At the HSEsol level, Ru3RhCo6 [P3m1] (+4.5% uniaxial strain along [1-100], other dimensions held) shows an electronic density of states near the Fermi level (within about 0.2 eV) of 0.454 states/eV per atom, a spin polarization near the Fermi level of -12.49 % and a maximum spin magnetic moment on a single atom of 2.235 Bohr magnetons. According to MACE-MPA-0 (machine-learned potential), CoPd3Sn4 [P-3m1] (on the lattice of CoCu3Sn4) has a modulus of rigidity (Hill average) of 38.97 GPa, a Hill-averaged Young's modulus of 107.5 GPa, a C11 of 170.1 GPa, a C12 of 129.6 GPa, a C13 of 114.0 GPa and a C33 of 316.1 GPa. According to r²SCAN+D3(BJ), Ga6TeSe2S3 [P3m1] (+1.5% uniaxial strain along [1-100], other dimensions held) has an E(ε) − E(0) of 1.597 meV per atom and a tension-positive uniaxial stress of 1.615 GPa. At the SevenNet-l3i5+D3(BJ) (machine-learned potential) level, C2H3AgClN [P21/m] (at 4.5 GPa) shows a volume of 10.9 Å³ per atom.